compound	case	functional	remark	result
(111)-oriented bixbyite In2O3 with a bare surface	surface In atom (bonded to 5 O, and to S of the adsorbate; 0.8 Å below the adsorbate-free surface's top heavy atom; one of 2 alike) beside reacted EtSH (split into C2H5S (on In) and H (on O)), adsorption density 0.56 nm⁻²	r²SCAN ΔSCF on r²SCAN+rVV10 geometries	its lab check passed, but had no case like this; other products may be lower	XPS chemical shift of In 3d5/2 from the substrate component 0.04 eV; initial-state contribution to the substrate-referenced indium 3d5/2 binding-energy shift 0.01 eV; final-state relaxation term in BE(In 3d5/2) − BE(substrate In 3d5/2) 0.03 eV
pristine am-InGaZnO4 surface	surface In atom (bonded to 4 O, and to Cl of the adsorbate; 1.2 Å below the adsorbate-free surface's top heavy atom) beside intact adsorbed ZrCl4, adsorption density 0.86 nm⁻²	HSE06 ΔSCF on r²SCAN+rVV10 geometries	its lab check passed, but had no case like this; one small patch, and a learned potential made the glass	XPS chemical shift of In 3d5/2 from the substrate component 0.26 eV
(0001) surface of α-quartz (SiO2) with 9.7 geminal silanol groups per nm²	In atom (bonded to 3 C, and to O of the surface) of intact adsorbed InMe3, adsorption density 0.70 nm⁻²	HSE06 ΔSCF on r²SCAN+rVV10 geometries	not checked against measurements	In 3d5/2 binding energy shift relative to In bonded to 3 C in gas-phase trimethylindium -1.02 eV
gaseous triethylindium (InEt3)	In atom (bonded to 3 C), isolated-molecule calculation	PBEsol ΔSCF on r²SCAN+rVV10 geometries	its lab check passed, but lacked some of these elements	In 3d5/2 binding energy shift relative to In bonded to 3 C in gas-phase trimethylindium -0.38 eV
bare Ir(111) slab	In atom (in C2H6In; bonded to 2 C, and to 3 Ir of the surface) of the adsorbed product of the step InMe3 → InMe2* + Me*, adsorption density 0.98 nm⁻²	PBEsol ΔSCF on r²SCAN+rVV10 geometries	not checked against measurements; the product may have lower forms	core-level In 3d5/2 binding-energy shift (relative to In bonded to 3 C in gaseous InMe3, after adding the adsorbate-free surface's work function) -1.42 eV
Ru(0001)-p(2×2)-O (θ = 1/4, hcp sites)	In atom (in CH3In; bonded to C, and to 3 Ru of the surface) of reacted InMe3 (split into CH3In (on Ru) and 2 × CH3 (on Ru)), adsorption density 0.99 nm⁻²	r²SCAN ΔSCF on r²SCAN+rVV10 geometries	not checked against measurements; other products may be lower	core-level In 3d5/2 binding-energy shift (relative to In bonded to 3 C in gaseous InMe3, after adding the adsorbate-free surface's work function) -1.28 eV; initial-state part of the In 3d5/2 shift (relative to In bonded to 3 C in gaseous InMe3, after adding the adsorbate-free surface's work function) 1.86 eV; final-state (screening) part of the In 3d5/2 shift (relative to In bonded to 3 C in gaseous InMe3, after adding the adsorbate-free surface's work function) -3.14 eV
pristine InP(110)	surface In atom (bonded to 3 P, and to Cl of the adsorbate; 0.2 Å below the adsorbate-free surface's top heavy atom) beside reacted Cl2 (split into Cl (on In) and Cl (on P)), adsorption density 0.68 nm⁻²	r²SCAN ΔSCF on r²SCAN+rVV10 geometries	its lab check passed, but had no case like this; other products may be lower	XPS chemical shift of In 3d5/2 from the substrate component 0.00 eV; initial-state contribution to the substrate-referenced indium 3d5/2 binding-energy shift -0.30 eV; final-state relaxation term in BE(In 3d5/2) − BE(substrate In 3d5/2) 0.30 eV
β-Si3N4(0001) slab terminated by 6.0 NH2 and 6.0 NH per square nanometer of surface	In atom (in C2H6In; bonded to 2 C, and to 2 N of the surface) of the adsorbed product of the step N-H* + InMe3 → N-InMe2* + CH4, adsorption density 0.67 nm⁻²	PBEsol ΔSCF on r²SCAN+rVV10 geometries	not checked against measurements; the product may have lower forms	In 3d5/2 binding energy shift relative to In bonded to 3 C in gas-phase trimethylindium -2.82 eV